Computed values

Calculations on ordered Hf$_{0.5}$Ti$_{2.5}$Sn$_2$ (space group No. 83) with PET-OMat-S (machine-learned potential) (remark: without LO-TO splitting) yield a highest optical phonon frequency at Γ of 265 cm-1.